First-principles data

We ran r2SCAN with HSE06 band edges on the N_{O} defect in Hf2ON2 in I4/mmm (at the chemical potential limit most favorable to the defect) and found that its charge-state 0 formation energy (E_F at the VB maximum) is 2.27 eV and its charge-state -1 formation energy (E_F at the VB maximum) is 3.08 eV. When the S_{P} defect in Ga2CaP2 in P63/mmc is calculated with DD-RSH-CAM, the (1+/0) defect level above the top of the valence band is 0.56 eV, the (1+/0) defect level below the bottom of the conduction band is 0.20 eV, the (0/1−) defect level above the top of the valence band is 0.74 eV and the (0/1−) defect level below the bottom of the conduction band is 0.01 eV. When Co5NiMgO12 in P1 is calculated with r2SCAN, the Curie–Weiss temperature is -35 K. When scandium carbodiimide in R-3c (at T = 300 K) is calculated with r2SCAN, the phonon frequency below which 50% of the heat is carried is 73 cm⁻¹ and the phonon frequency below which 90% of the heat is carried is 218 cm⁻¹. We ran HSE06 + SOC on electrons in Sr2Bi3 in Pnna and found that its Seebeck coefficient S at T = 300 K and doping concentration 1e+18 cm⁻³ is -7 μV K⁻¹, its Seebeck coefficient S at T = 300 K and doping concentration 1e+19 cm⁻³ is -7 μV K⁻¹ and its Seebeck coefficient S at T = 300 K and doping concentration 1e+20 cm⁻³ is -7 μV K⁻¹. We ran r2SCAN with HSE06 band edges on the Hf_{Mg} defect in Hf2MgO5 in Cmcm and found that its (2−/3−) defect level above the top of the valence band is 6.18 eV, its (2−/3−) defect level below the bottom of the conduction band is 0.27 eV, its (3−/4−) defect level above the top of the valence band is 6.27 eV and its (3−/4−) defect level below the bottom of the conduction band is 0.18 eV. When Pd6VHf in P63/mmc is calculated with r2SCAN + SOC, the MAE/V is 0.021 MJ/m³ and the magnetic anisotropy energy (MAE) is 0.016 meV per magnetic atom. We ran r2SCAN + SOC on V2Rb3Br9 in P63/mmc and found that its MAE/V is -0.26 MJ/m³ and its magnetic anisotropy energy (MAE) is -0.35 meV per magnetic atom.